r2SCAN+D3(BJ) gives Si substituting for Zn in ZnGeO3 (space group Pnma) (1 in 8) a substitution energy E_sub of 2.55 eV. PBEsol predicts that a Pd-on-Ir substitution in cesium potassium iridium bromide Cs2KIrBr6 (space group No. 225) (1 in 4) has a substitution energy E_sub of 0.16 eV. LDA gives a Se-on-P substitution (site 2 of 2) in Ga2NP (space group No. 1) (1 in 8) (remark: doubtful: it includes the strain energy of another functional's geometry) a substitution energy E_sub of 0.41 eV. HSE06 gives F substituting for O (site 1 of 2) in Ir2CuO6 (space group P42/mnm) (1 in 24) (remark: doubtful: the cells may differ in a second way, such as a distortion that only some of them made, so their differences needn't come from the stated change) a substitution energy E_sub of -1.27 eV. PET-OMat-S (machine-learned potential) predicts that a Sc-on-Ca substitution in calcium copper selenide CaCu3Se3 (space group No. 148) (1 in 4) has a substitution energy E_sub of -0.09 eV. r²SCAN gives a Ta-on-vanadium substitution in monoclinic VLaO4 (1 in 4) (remark: doubtful: two programs disagree under PBEsol) a substitution energy E_sub of -0.65 eV. rVV10 predicts that As substituting for Te (site 2 of 2) in Mo2SSe2Te (space group Cm) (1 in 4) has a substitution energy E_sub of 0.62 eV. vdW-DF-cx gives a K-on-Mo substitution in 2H-MoTe2 (1 in 8) (remark: doubtful: it includes the strain energy of another functional's geometry) a substitution energy E_sub of 3.14 eV.